Simulation summary

Calculations on BaPr₂NiO₅ [Immm] with r2SCAN+U+rVV10 yield a shear modulus G of 62 GPa and a Young's modulus of 160 GPa. Calculations on CuZn₂AlSe₄ [I4̄] with r2SCAN+rVV10 yield a shear modulus G of 30 GPa and a Young's modulus of 80 GPa. Calculations on YBiTe3 [R3m] with r2SCAN+D4 yield a shear modulus G of 18 GPa and a Young's modulus of 44 GPa. Calculations on Pr₃Al₄Si₆ [P3̄m1] with DFT (r2SCAN) yield a shear modulus G of 45 GPa and a Young's modulus of 114 GPa. With DFT (r2SCAN), we obtain for Tb₂Pt₆Ga [C2/m] a shear modulus G of 54 GPa and a Young's modulus of 148 GPa. Calculations on ErZrN₂ [R3̄m] with DFT (r2SCAN) yield a shear modulus G of 164 GPa and a Young's modulus of 396 GPa. Calculations on TaFeSi2 [Immm] with DFT (r2SCAN) yield a shear modulus G of 132 GPa and a Young's modulus of 328 GPa. With DFT (r2SCAN), we obtain for Cs₃Zn₂F₇ [I4/mmm] a shear modulus G of 20 GPa and a Young's modulus of 53 GPa. With DFT (r2SCAN), we obtain for La₂C₂Se [C2/c] a shear modulus G of 32 GPa and a Young's modulus of 83 GPa. With DFT (r2SCAN), we obtain for PtPbSb [P2/m] a shear modulus G of 29 GPa and a Young's modulus of 77 GPa. Calculations on EuAlF5 [Immm] with DFT (r2SCAN) yield a shear modulus G of 28 GPa and a Young's modulus of 76 GPa. Calculations on Cu₂BeSiTe₄ [I4̄] with DFT (r2SCAN) yield a shear modulus G of 33 GPa and a Young's modulus of 83 GPa.